AlN(10-10), with one OH on each top Al and one H on each top N, recoil ejection of NH from the surface, kick along the outward normal to the group NH as a whole, which has 3 N-Al bonds to the surface and whose N lies 2.25 Å below the highest atom, 0.93 nm² cell at 0 K, one trajectory after a recoil of 10.84 eV
functional: r²SCAN molecular dynamics
outward normal displacement Δz of NH at 4.67 fs: 0.54 Å
outward normal displacement Δz of NH at 10.19 fs: 1.06 Å
outward normal displacement Δz of NH at 17.66 fs: 1.56 Å
outward normal displacement Δz of NH at 28.11 fs: 2.03 Å
outward normal displacement Δz of NH at 42.34 fs: 2.53 Å
outward normal displacement Δz of NH at 61.73 fs: 3.01 Å

amorphous ternary oxide containing indium and gallium in a mole ratio of 2 to 1, In atom (bonded to 4 O; 3.99 Å from the defect) at an O vacancy (charge +2; the missing O was bonded to 3 In and 1 Ga; nearest metals In at 2.3 Å, Ga at 2.4 Å, In at 2.5 Å, In at 3.2 Å and Ga at 3.5 Å)
functional: HSE06 on r²SCAN geometries
remark: such values missed their lab check, which had only other elements; a learned potential made the glass
¹¹⁵In nuclear quadrupole coupling constant (C_Q): -218 MHz

aqueous conversion of [As(C2O4)2(OH)2]⁻ (octahedral, singlet, ligand bound by 4 carboxyl O) to [As(C2HO4)(C2O4)(OH)3]⁻ (octahedral, singlet, ligand bound by 3 carboxyl O, protonated at carboxyl O), balanced by liquid water; ligand, in any protonation state: oxalate
functional: LC-ωPBE-D3(BJ)/SMD//B3LYP-D4 with no outer waters
remark: not checked against measurements
standard free energy change ΔG° at 25 °C: 33.1 kJ/mol

zincblende gallium phosphide, Zn(Ga)–Hᵢ pair, charge -1, spin 1/2, about Cs symmetry, nucleus: P with 1 H at 1.51 Å, 3 Ga at 2.34 to 2.58 Å and 1 Zn at 2.42 Å, 2.58 Å from the atom with the most spin
functional: HSE
remark: this charge is never the stable one; the isotropic part lacks core polarization
isotropic ³¹P hyperfine coupling constant: 366 MHz
³¹P anisotropic hyperfine coupling constant b (A∥ = a + 2b): -23.7 MHz

Si(110) surface with each topmost Si atom bonded to one H atom, etch step (*Si)(*SiH)SiBr2 → the surface without it + SiBr2(g) (SiBr2 leaving; once the site has reacted with 1 HBr), lateral cell size: 1.25 nm²
functional: RPBE//r²SCAN+rVV10
remark: r2SCAN+rVV10 missed its lab check on desorption
net energy change of the reaction ending in isolated products: -0.24 eV
desorption energy of the gas-phase product: -0.17 eV

amorphous In-Ga-Zn oxide (In:Ga:Zn = 4:1:1), O atom (neighbours In at 2.07 Å (which has 5 O), In at 2.14 Å (4 O), In at 2.20 Å (6 O); 2.36 Å from the defect) at an O vacancy (charge +2; the missing O was bonded to 4 In; nearest metals In at 2.2 Å, In at 2.5 Å, In at 2.5 Å, In at 2.6 Å and In at 3.1 Å), 1 eV broadening, energy scale calibrated to ZnO's measured peak
functional: r²SCAN with a full core hole
remark: such values missed their lab check; a learned potential made the glass
O K-edge absorption onset at a cross section of 0.25 Mb: 531.28 eV
O K-edge absorption centroid position in the 528–548 eV window: 538.13 eV
oxygen K-edge absorption peak energy (1st of 4 peaks): 533.7 eV
position of the 2nd of 4 oxygen K-edge absorption peaks: 536.6 eV
O K-edge absorption peak energy (3rd of 4 peaks): 538.8 eV
energy position of peak 4 of 4 in the O K-edge X-ray absorption near-edge structure: 547.0 eV

amorphous HfO₂ film on amorphous InGaZnO₄, O atom (bonded to 3 Ga at 1.88 to 2.00 Å; 2.9 Å from the defect's centre; 4.8 Å into the amorphous InGaZnO4 from the other interface) at an O vacancy (charge 0; 6.5 Å into the amorphous InGaZnO4 from the interface) in a stack
functional: HSE
remark: one small model of the interface
O IAO charge (ground state): -0.76 e

Zn in place of one Si atom in the top plane of the Si-terminated ZrSi2(021) surface, axes c < a < b
functional: r²SCAN+rVV10 on rescaled rev-vdW-DF2 geometries
remark: the same calculation in rev-vdW-DF2 missed its lab check on pure metals; metastable, as the impurity lies lower away from the site
energy to replace one silicon atom with zinc using the elemental solids as reservoirs: 0.72 eV
segregation energy ΔE_seg referenced to a like site 5.6 Å beneath the surface (negative values favour this site): 0.04 eV